First-principles data

In the lab, FeNi (Fm-3m) shows a resistivity of 45 μΩ cm (nominal composition, typical value). With phonons alone in PBEsol, with the spins held in order, at 300 K, we obtain for tetrataenite (FeNi) a mean free path of conduction electrons at 300 K limited by lattice vibrations alone of 47.9 nm and a resistivity due to electron-phonon scattering at 300 K of 2.68 μΩ cm. With phonons alone in PBEsol, with the spins held in order, at 300 K, we obtain for L12 Fe3Ge a mean free path of conduction electrons at 300 K limited by lattice vibrations alone of 12.9 nm and a resistivity due to electron-phonon scattering at 300 K of 23.71 μΩ cm. With phonons alone in PBEsol, with the spins held in order, at 300 K, we obtain for Heusler Rh2MnSn a mean free path of conduction electrons at 300 K limited by lattice vibrations alone of 13.2 nm and a resistivity due to electron-phonon scattering at 300 K of 14.16 μΩ cm.